Computed values

At the r2SCAN level, HfTaC2 (space group I41/amd) shows a charge-current spin polarization Pj (majority spin positive) of 0.00 %, a lowest plasma frequency ωp along any direction of 5.04 eV, a maximum directional plasma frequency ωp,max of 6.52 eV, an electron mean free path–resistivity product λρ_0 of 11.0 10⁻¹⁶ Ω m², a best-axis resistivity scaling figure of merit ρ0 × λ of 9.9 10⁻¹⁶ Ω m² and a ρλ along the worst axis of 14.2 10⁻¹⁶ Ω m².
According to r2SCAN, the (100) surface of LuZr2NbO8 (space group C2) has a surface energy per unit area of 1.1 J m-2.
At the r2SCAN level, the LiDy2VO6 (1 0 0) surface (space group Pm, no. 6) (remark: may be polar) shows a surface energy per unit area of 0.9 J m-2.
At the r2SCAN level, SrScHf4Pt4Cu2Sn5Sb (space group P3m1, no. 156) shows a net magnetization of 0.0 μ_B/atom.
At the r2SCAN level, Sc2Zr6Ir (space group R-3, no. 148) shows a cell volume per atom of 22 Å³/atom.
According to r²SCAN, from the optical spectrum, Ti6Ge2N9 (space group R-3m, no. 166) has an intraband plasma frequency of 3.91 eV.
At the PBEsol level, the Sc2Hf3BP3 (10-12) surface (space group P6_3/mcm, no. 193) shows an E_vac − EF of 3.6 eV.
According to r²SCAN+rVV10, Ca4YAsS4 (space group Immm, no. 71) has a density ρ of 3.23 g cm⁻³, an E_hull (compound itself excluded from the hull) of 60 meV per atom and an E_coh of 5.15 eV/atom.
According to spin-polarised G0W0@r²SCAN, Mn3NbO8 (space group P1, no. 1) (start: r²SCAN) has a lowest empty d level relative to the conduction band minimum (G0W0 on top of r²SCAN) of 0.00 eV.
At the r²SCAN+rVV10 level, the RbPrZnS3 (0 0 1) surface (space group Pnma, no. 62) (remark: 4f levels left out) shows an ionisation energy of 3.7 eV.
According to r2SCAN, Ca2BiVO6 (space group Cmc2_1, no. 36) has a net magnetization of 0.0 μ_B/atom.
According to r2SCAN, the (1 0 1) face of cadmium aluminate (CdAl2O4) (space group Pnma, no. 62) has a surface energy per unit area of 1.6 J m-2.
According to r2SCAN, Li2Cd (space group P6222) has a formation energy of -0.2 eV/atom.
According to r2SCAN, the (21-30) surface of CdBe5Se6 (space group P31m) has a surface energy per unit area of 0.4 J m-2.
At the r²SCAN, with independent particles level, Ga2Al3O8 (space group C2/m, no. 12) shows an imaginary part of the film's refractive index at 365 nm of 0.07 and a n (film, λ = 365 nm) of 1.65.
At the r2SCAN level, the Ti3Be4C5 (01-18) surface (space group R-3m, no. 166) shows an E_vac − EF of 4.2 eV.
According to r2SCAN, PbThTe3 (space group Fddd, no. 70) has a net magnetization of 0.0 μ_B/atom.
According to r²SCAN+rVV10, the Pt4Ge3SiTe4 (10-11) surface (space group R3, no. 146) has a surface energy per unit area of 1.1 J m-2.
According to r2SCAN, MnHf2S4 (space group Fd-3m, no. 227) has a K0 of 91 GPa.
According to r2SCAN, Ca6ZrO8 (space group Fm-3m, no. 225) has a shear modulus G of 73 GPa and a Young's modulus of 179 GPa.
At the r2SCAN level, DyAlWO6 (space group Pna2_1, no. 33) (temperature: 300) shows a c-axis lattice thermal conductivity at room temperature from the Boltzmann transport equation with r2SCAN of 8.71 W/m-K.
At the Boltzmann equation in PET-MAD, on a structure that the potential relaxed and DFT didn't level, MgGa2GeN4 (space group I-42m, no. 121) (temperature: 300) shows a direction-averaged lattice thermal conductivity at room temperature from the phonon BTE with a machine-learning interatomic potential of 86.64 W/m-K, a lattice contribution to the thermal conductivity at room temperature, maximum over all directions (Boltzmann transport, machine-learnt potential) of 87.24 W/m-K, a min. principal κL (300 K, BTE, MLIP) of 85.45 W/m-K, a max-to-min anisotropy ratio of the phonon thermal conductivity at room temperature from BTE calculations with a machine-learned force field of 1.02, a MLIP-BTE average κ_lat at room temperature with no isotope scattering of 94.41 W/m-K and a mean relative phonon linewidth at room temperature (BTE, machine-learning potential) of 0.39 %.
At the r2SCAN level, Cs2NaP3O6S3 (space group P2_13, no. 198) shows a formation energy of -1.8 eV/atom.
According to r2SCAN, the (1 0 1) face of dimolybdenum boride (Mo2B) (space group Fddd, no. 70) has an E_vac − EF of 4.7 eV.
At the HSE06 level, Ca2LaTaO6 (space group P21) shows a theoretical direct band gap of 6.06 eV.
At the G0W0@r²SCAN level, TaSbO5 (space group Cc, no. 9) shows a G0W0 onset of fast impact ionisation for electrons of 8.5 eV, a theoretical G₀W₀ bandgap Eg entering the impact ionisation rates of 4.62 eV, a G0W0 onset of fast hole-initiated impact ionisation of 6.8 eV and a hot-electron lifetime 15 eV above the conduction band edge (G0W0) of 1.89 fs.
At the r²SCAN+rVV10 level, Hg3ZnAu8O16 (space group P-4, no. 81) shows a net magnetization of 0.0 μ_B/atom.
At the Boltzmann equation in r²SCAN+rVV10 level, zinc-blende InP (space group F-43m) (temperature: 300) shows an average κ_lat (r2SCAN+vdW, 300 K) of 70.4 W/m-K, a lattice thermal conductivity along the least conductive direction at room temperature (BTE, r2SCAN) of 70.42 W/m-K, a ratio of largest to smallest principal lattice thermal conductivity at room temperature from the phonon Boltzmann equation at the r²SCAN level of 1.00, a mean relative phonon linewidth at room temperature (BTE, r2SCAN) of 0.30 % and a wave-like tunneling fraction of the lattice thermal conductivity at room temperature from the Boltzmann transport equation with r2SCAN of 0.00 %. In experiments on InP (F-43m), the thermal conductivity is 68 W/(m K) (cubic, 300 K).
At the anisotropic Eliashberg theory in PBEsol level, Th2CN (space group R-3m) shows a superconducting critical temperature Tc (anisotropic Migdal–Eliashberg) of 2.0 K.
According to Boltzmann equation in r²SCAN, lead zirconium oxide (PbZrO3) (space group Pbam, no. 55) (temperature: 300) has a mean relative phonon linewidth at room temperature (r2SCAN) of 9.5 %.
According to r²SCAN+rVV10, AgInGeSe4 (space group I-4) has a cell volume per atom of 26 Å³/atom.
At the HSE06 level, K3B2As3 (space group Cmcm, no. 63) shows a net magnetization of 0.0 μ_B/atom.